Computed values

Cd₂SeTe (R3m) by revPBE (remark: doubtful: it includes the strain energy of another functional's geometry) => ΔEf -0.52 eV/atom